{"compound": "a-InGaZnO4 at a low density of 4.75 g/cm³", "system": "In atom (bonded to 5 O at 2.06 to 2.23 Å), melt-quench model no. 3, without defects", "method": "LAK on r²SCAN geometries", "remark": "such values missed their lab check, which had only other elements; a learned potential made the glass", "¹¹⁵In NMR quadrupolar coupling parameter C_Q [MHz]": -168}
{"compound": "hydrogenated amorphous carbon with 36 atomic percent hydrogen (simulated as C96H54)", "system": "reaction C=C + H2O → C(OH)-CH of one molecule with one C=C bond, at one 1.35 Å bond picked for a low transition state, with the attacked C bonded to 3 C, and the double bond's other C to 3 C at angles of 109° and 115° to the bond", "method": "PBE0-D3(BJ) on r²SCAN+rVV10 geometries", "remark": "the same calculation in r2SCAN+rVV10 missed its lab check on reaction energies; the glass is a bond-switching model", "reaction energy relative to the gas-phase molecule and the pristine glass (negative = exothermic) [eV]": 0.21}
{"compound": "Al2Sc", "space_group": "Fd-3m", "system": "Al on Sc's site", "method": "r2SCAN", "relaxation volume V_rel calculated with a supercell of 96 lattice sites [Å3]": -3.4, "Bader net charge of the aluminum atom in the antisite defect [e]": -0.01}
{"compound": "O-site vacancy near the SiO2 (nitrided)/SiC (4H, polar faces) interface", "system": "in a-SiO2 at a distance of 3.0 Å from interface 1, where the 4H-SiC (0001) Si face meets nitrided SiO2, position coordinated to 2 Si", "method": "TASK", "remark": "one site in one model; a lower state of another sort isn't counted; the same calculation in HSE06 missed its lab check", "U_eff = E(q+1) + E(q−1) − 2E(q) at q = +1 [eV]": -0.90}
{"compound": "elementary step SiHN(C(CH3)(NCH3))(CH3)* → SiH* + Me-amd* on the (111) surface of iridium", "system": "Me-amd: N,N'-dimethylacetamidinate", "method": "r²SCAN+rVV10//rev-vdW-DF2", "remark": "not checked against measurements", "Δ_rE for separately adsorbed species [eV]": -0.31}
{"compound": "I adatom on Cu(111)", "method": "optB88-vdW//rev-vdW-DF2", "remark": "the same calculation in rev-vdW-DF2 missed its lab check on binding energies", "harmonic-oscillator adsorption free energy at 10 Pa, 200 °C [eV]": -1.84, "harmonic-oscillator adsorption free energy at 10 Pa, 300 °C [eV]": -1.64, "harmonic-oscillator adsorption free energy at 10 Pa, 400 °C [eV]": -1.43}
{"compound": "GaF3(01-12) at its fivefold site", "system": "reaction Ga(hfac)2* + F* + Hhfac(g) → Ga(hfac)3* + HF(g) at a top Ga atom (originally bonded to 5 F), 2.01 nm² cell", "method": "rev-vdW-DF2//r²SCAN+rVV10", "remark": "not checked against measurements; a state may be metastable; crowded by its periodic images", "ΔE of ligand uptake [eV]": 0.78}
{"compound": "4H-SiC", "space_group": "P63mc", "system": "B on C's site next to B on Si's site, in its lowest form at each charge", "method": "r2SCAN", "remark": "not checked against measurements", "relaxation volume of the defect with charge 0 [Å3]": 0.0, "slope of the defect formation energy versus biaxial strain in the (001) plane (tensile positive) for charge state 0 [meV/%]": 14, "dE_f/dε for uniaxial stress ∥ [100] (ε > 0 in tension, q = 0, min. over orientations) [meV/%]": -8, "strain derivative of the defect formation energy for uniaxial stress along [100] (tensile strain positive), charge state 0, maximum over defect orientations [meV/%]": 13}
{"compound": "amorphous TiO2 surface bearing 4.1 OH groups per nm²", "system": "reaction C4H10O3P* + H2O → BuPO3H2 + OH* at a full inhibitor layer of butylphosphonic acid (bound by BuPO3H2 + OH* → PC4H10O3* + H2O; 3.4 per nm²), slab cell with a surface area of 1.46 nm²", "method": "HSE06-D3(BJ)//r²SCAN+rVV10", "remark": "r2SCAN+rVV10 missed its lab check on layers' densities and losses; one patch of a glass that a learned potential made", "ΔE_rxn (separated reactants → adsorbed products) [eV]": 1.17, "reaction energy from the separated reactants to the separated products [eV]": 1.74, "energy of desorption of the volatile product [eV]": 0.57}
{"compound": "O on N's site in a stack of amorphous HfO2 and amorphous SiO2 between TiN(001) electrodes with 1.7 more O per nm²", "system": "in the electrode's outer plane at interface 1 (with the amorphous HfO2), at a site bonded to 5 Ti, 8.6×10¹³ per cm²", "method": "HSE06", "remark": "one site in one model; only its sign was checked against measurements", "shift of the metal/oxide barrier for electrons (positive toward higher effective work function) [eV]": -0.04}
{"compound": "wurtzite GaN", "space_group": "P63mc", "system": "Sb on Ga's site, in its lowest form at each charge", "method": "HSE06", "remark": "not checked against measurements", "ΔV_rel (q = +2, E_F = E_V) [Å3]": 7.5, "relaxation volume for q = +2, E_F at the CBM [Å3]": 19.7, "dΔE_f/dε for (001) in-plane biaxial strain (positive in tension), q = +2, ε_F = 0 at the VBM [meV/%]": -198, "strain derivative of the defect formation energy under uniaxial tension along [100], charge state +2, Fermi level at the VBM [meV/%]": -67}
{"compound": "a free-standing (100) film of 6 cation layers cut from polar orthorhombic (Pca21) ZrO2", "system": "polar axis c, 1×2 cell, bare, doped with 1 Ti for Zr per 51 Å² cell, dopants in the outermost cation layer", "method": "r²SCAN+rVV10", "remark": "not checked against measurements", "⟨ECoN⟩ of Ti": 4.3, "mean titanium bond length ⟨d⟩ [Å]": 1.874, "average Bader charge on the titanium atoms [e]": 2.25, "average change in bond vectors far from the dopants [Å]": 0.02}
{"compound": "W (110), bare", "system": "reaction Hf(NMe2)4 → Hf(NMe2)3* + NMe2* (Hf(NMe2)4 = tetrakis(dimethylamido)hafnium) at a full inhibitor layer of hexanethiol (bound by HexSH → C6H13S* + ½ H2; 6.1 per nm²), 10 Pa gas pressure, 1.48 nm² cell", "method": "transition-state theory on optB88-vdW//r²SCAN+rVV10", "remark": "not checked against measurements; from a constrained structure, not a true saddle; the inhibitors move aside, over an unknown barrier; with estimated vibrations", "log10 of the first-order rate constant for reaction of the adsorbed species, in s⁻¹, at 250 °C": -118.0}
{"compound": "Si-terminated IrSi(011) bearing an OH adlayer (axes b < a < c)", "system": "lateral cell area: 1.57 nm²", "method": "rev-vdW-DF2", "remark": "not checked against measurements; the surface itself rearranges; at best metastable in rev-vdW-DF2; lies above a mixture of thinner and denser layers in rev-vdW-DF2; may be far too high, as forms that rebuild the surface were set aside", "integral formation energy per adsorbate at 7.6 nm⁻², H2O(g)/H2(g) references [eV]": -0.88}
{"compound": "wurtzite CdSe", "system": "Cr interstitial defect (Cr_{i}), under the most favourable growth conditions for the dopant, Δμ_Cr = -0.02 eV relative to the elemental phase", "method": "r²SCAN+rVV10 with HSE06 band edges", "remark": "a lower state may be missing; not checked against measurements", "charge-state +2 formation energy (E_F at the VB maximum) [eV]": -0.66, "charge-state +1 formation energy (E_F at the VB maximum) [eV]": 0.16, "formation energy ΔE_f with the Fermi level at the center of the bandgap [eV]": 0.92}
{"compound": "antipolar orthorhombic (Pbca) HfO2 with Ca on 3.12% of the cation sites and compensating vacancies on 1.56% of the O sites", "system": "clamped to the polar phase's (111) plane at +3% biaxial strain, in its own lowest orientation, one quasi-random Hf31CaO63 cell", "method": "PBEsol", "remark": "not checked against measurements", "minimum pseudocubic lattice parameter [Å]": 5.081, "median of the three pseudocubic lattice parameters [Å]": 5.117, "longest pseudocubic axis [Å]": 5.294}
{"compound": "Si(110) with a SiO2 interlayer beneath HfO2", "system": "Si dangling bond (backed by three Si, a centre of the Pb family) near the interface, 0.9 Å inside the Si from interface 4, where its bottom (110) surface meets SiO2", "method": "HISS", "remark": "one site in one model; the same calculation in HSE06 failed its lab check", "Fermi energy relative to the Si VBM at which charge states +1 and 0 are equally stable [eV]": 0.29, "Fermi energy relative to the Si VBM at which charge states 0 and -1 are equally stable [eV]": 1.38}
{"compound": "ceria (CeO2)", "space_group": "Fm-3m", "system": "interstitial N", "method": "HSE06", "remark": "a lower state may be missing; this method missed its lab check on levels", "0–0 transition energy for hole capture starting from charge state +1 [eV]": 1.93, "structural relaxation energy after a defect of charge +1 captures a hole [eV]": 1.11, "⟨ħω⟩ (h⁺ capture, initial q = +1) [meV]": 62, "lower bound to the Huang-Rhys S factor for hole capture at a centre in charge state +1": 17.9, "classical NMP hole-capture barrier (initial charge state +1) [eV]": 0.15, "vertical emission energy for radiative hole capture by the +1 state [eV]": 0.82}
{"compound": "wurtzite Al0.75Sc0.25N with Ga on 8.33% of the cation sites", "system": "(0001) film at +3% biaxial strain, one quasi-random Al32Sc12Ga4N48 cell", "method": "r2SCAN", "remark": "not checked against measurements", "lattice parameter a [Å]": 3.324, "c lattice parameter [Å]": 4.877}
{"compound": "Ta", "space_group": "Im-3m, no. 229", "system": "unsupported nanowire of diameter 0.79 nm with its axis along [100], made, 9 atoms/cell, 300 K, I ∥ wire axis", "method": "r2SCAN", "remark": "not checked against measurements; magnetic here, unlike the bulk, perhaps spuriously; functionals differ widely on its moments; its moments gain little, and may vanish with more k-points", "ballistic conductance at E − E_F = -0.2 eV [G₀]": 8.33, "ballistic conductance at E − E_F = -0.1 eV [G₀]": 9.56, "ballistic conductance at E − E_F = +0.1 eV [G₀]": 9.83, "ballistic conductance at E − E_F = +0.2 eV [G₀]": 10.1}
{"compound": "Si dangling bond back-bonded to two Si and one O near the Al2O3/Si(001) interface", "system": "0.6 Å into the Si from interface 1, the upper (001) face of Si against Al2O3, total charge 0, reaction: Si• + H2O → Si-OH + H", "method": "RPBE", "remark": "one path at one site in one model; the released atom ends up bonded, not free; an end point may not be fully relaxed; the path dips below its start; not checked against measurements", "total-energy change from initial to final state [eV]": -0.31}
{"compound": "the reaction 4 Ir(C2H4)2Cp(g) + 7 SiH2Cl2(g) → Ir4Si5(s) + 4 CpH(g) + 2 SiCl2(g) + 8 C2H4(g) + 10 HCl(g)", "method": "r²SCAN+rVV10//rev-vdW-DF2", "remark": "this method missed its lab check, putting depositions too far uphill", "reaction energy (electronic) [eV]": 4.80, "reaction Gibbs energy at 200 °C with all gaseous species at partial pressures of 1 bar [eV]": -4.58, "reaction Gibbs energy at 300 °C with all gaseous species at partial pressures of 1 bar [eV]": -6.42, "reaction Gibbs energy at 400 °C with all gaseous species at partial pressures of 1 bar [eV]": -8.25}
{"compound": "gaseous ZrH2F", "system": "name: fluorodihydridozirconium", "method": "ωB97M-V//ωB97X-D3(BJ)", "remark": "not checked against measurements", "first vertical ionization energy [eV]": 7.81, "adiabatic ionization potential [eV]": 7.51, "electron affinity at the fixed neutral geometry [eV]": 0.57}
{"compound": "thermal-mode ALD of MoSi2, step 1 Mo(CO)6, step 2 SiH4, on the Si-terminated tetragonal MoSi2(112) growth surface", "system": "doses: 10 Pa for 2 s then 100 Pa for 10 s, with 5 s purges", "method": "a mean-field microkinetic model on RPBE//rev-vdW-DF2 (worse than guessing on published processes)", "remark": "this model missed its lab check; the model has no sink for the precursor's carbon, so any that stays limits growth; saturation is unsure, as dense layers rebuild the surface; no growth of MoSi2; that may be false, as this functional puts deposition too far uphill", "net Mo loading per cycle at T = 400 °C [atoms/nm²]": 0.00, "net Si loading per cycle at T = 400 °C [atoms/nm²]": 0.00}
{"compound": "gaseous Hf(C5Me5)(C9H13N2)(Me)2 (C9H13N2 has SMILES CC(C)(C)N=Cc1ccc[n-]1)", "system": "from the crystal with space group P21/c, 4 formula units per primitive cell", "method": "rev-vdW-DF2", "dipole moment μ [D]": 3.53, "mean bond length ⟨d(Hf–N)⟩ [Å]": 2.322, "mean bond length ⟨d(Hf–C)⟩ [Å]": 2.441}
{"compound": "interstitial H near the interface of a-SiO2 on a-InGaZnO4 (interface model 2)", "system": "3.5 Å from interface 2 in a-InGaZnO4, bonded to 1 O for q = +1 and to 1 Ga + 1 In for q = -1", "method": "HSE06", "remark": "one site in one model; one charge is only metastable; a charge may be bound only by the small cell; its depth differs with its charge; this method missed its lab check; includes rebonding", "ε_vert(0→+1) − E_VBM(a-InGaZnO4) [eV]": -0.05, "energy gained by relaxing the defect in charge state +1 from the geometry of charge state 0 [eV]": 6.68, "ΔQ between the relaxed geometries of charge states +1 and 0 [amu^½ Å]": 14.8}
{"compound": "Br adatom on clean α-Al2O3(0001)", "system": "surface coverage 0.73 /nm²", "method": "r²SCAN+rVV10", "remark": "not checked against measurements", "adsorption energy (negative if bound) [eV]": -1.41, "adsorption energy referenced to half a gas-phase Br2 molecule [eV]": -0.24}
{"compound": "zinc-blende GaP", "space_group": "F-43m", "system": "vacancy of Ga next to a vacancy of P, charge +1, spin 1/2, about Cs symmetry, nucleus: Ga with 4 P at 2.34 to 2.41 Å, 5.77 Å from the atom with the most spin, mean of 2 alike", "method": "HSE06", "remark": "the isotropic part lacks core polarization", "principal value of A(⁶⁹Ga) closest to zero [MHz]": 35.0, "intermediate-magnitude principal value of the ⁶⁹Ga hyperfine tensor [MHz]": 35.6, "largest-magnitude principal value of the ⁶⁹Ga hyperfine tensor [MHz]": 50.4}
{"compound": "CH4 adsorbed on the NiSi (010) facet terminated by nickel and silicon (b axis shortest, c axis longest)", "method": "rev-vdW-DF2", "change in zero-point energy upon adsorption [eV]": 0.02, "net Bader charge of the adsorbate [e]": -0.02, "work function shift on adsorption at 1 adsorbate per 1.16 nm² [eV]": -0.05, "maximum harmonic vibrational wavenumber of the adsorbate [cm⁻¹]": 3056}
{"compound": "gaseous ClO3F", "system": "name: fluorotrioxochlorine", "method": "ωB97M-V without VV10//ωB97X-D3(BJ)", "μ [D]": 0.11}
{"compound": "gas-phase reaction Hf(CH3O)3Cp + Si(OH)(CH3)(OSiH3)2 → Hf(OSi(CH3)(OSiH3)2)(CH3O)2Cp + CH3OH", "system": "second reactant: a molecular model of a silanol beside a methyl; surface modeled: a low-k organosilicate", "method": "ωB97X-D3(BJ)", "length of the first reactant's hafnium–oxygen bond undergoing reaction [Å]": 1.94, "Mayer bond index for the Hf-O bond that reacts in the first reactant": 1.02, "Hirshfeld atomic charge on hafnium in reactant 1 [e]": 0.73, "r(H-O) for the reacting bond of reactant 2 [Å]": 0.96, "Mayer's bond order for the reacting hydrogen-oxygen bond in the second-listed reactant": 0.93}
{"compound": "In-Ga-Zn oxide (amorphous, 2:3:1 metal atomic ratio)", "system": "Ga atom (neighbours O at 1.82, 1.86, 1.86 and 1.86 Å; nearest metal In at 3.04 Å; 4.83 Å from the defect) at an O vacancy (charge +1; the missing O was bonded to 1 In, 2 Ga and 1 Zn; nearest metals Ga at 1.8 Å, Ga at 2.3 Å, In at 2.3 Å, Zn at 2.8 Å and Ga at 3.4 Å)", "method": "LAK on r²SCAN geometries", "remark": "a learned potential made the glass; this form is never the stable one in HSE06", "atomic s spin population ρ_s in the PAW sphere [electrons]": 0.002, "on-site p spin magnetisation within the PAW radius [electrons]": 0.003, "d-projected spin population within the atomic PAW sphere [electrons]": 0.001}